Computed values

According to r²SCAN+rVV10, SiH(NMe2)3 adsorbed on hydroxylated monoclinic HfO2(-111), with 2.3 terminal OH and 2.3 bridging OH per nm² (non-dissociative adsorption, θ = 0.76 nm⁻²) has a shortest bond length between an N atom of the adsorbate and an Hf atom of the surface of 2.53 Å, a d_min(H···N) for O-H···N hydrogen bonds donated by the surface of 2.15 Å, a largest-magnitude change in Si-N bond length on adsorption (signed) of 0.100 Å, a largest-magnitude change in C-N bond length on adsorption (signed) of 0.045 Å and a largest-magnitude change in C-H bond length on adsorption (signed) of -0.012 Å.